First-principles data

DFT (r2SCAN) run on Pd2W4O11Te2 (I4/mmm) (remark: the magnetic order is undecided) finished: magnetic moment = 0.04 μB per atom
r2SCAN+rVV10 run on TaNF2 (P-6m2) finished: magnetic moment = 0.00 μB per atom
DFT (r2SCAN) run on Zr5TiNi6As5P (P21/m) finished: magnetic moment = 0.00 μB per atom
r2SCAN+rVV10 run on Sr2Pb2TeSe3 (I4/mmm) finished: magnetic moment = 0.00 μB per atom
DFT (r2SCAN) run on Ca2VO4Cl (Pbcm) finished: magnetic moment = 0.00 μB per atom
DFT (r2SCAN) run on Ca3WO6 (R3) finished: magnetic moment = 0.00 μB per atom
r2SCANh run on Zn16TcP7N24 (Pm) (remark: the magnetic order is undecided) finished: magnetic moment = 0.04 μB per atom
r2SCAN+rVV10 run on AlCl2 (Pnna) finished: magnetic moment = 0.00 μB per atom
optB86b-vdW run on GeAs2Se (Pmc21) finished: magnetic moment = 0.00 μB per atom
DFT (r2SCAN) run on W2SeS3 (Cmce) finished: magnetic moment = 0.00 μB per atom
HSE06+D3 run on WBSe2S (R3m) finished: magnetic moment = 0.00 μB per atom
DFT (r2SCAN) run on Ca2YMg2Ge2O8(AsO4) (I41/acd) finished: magnetic moment = 0.00 μB per atom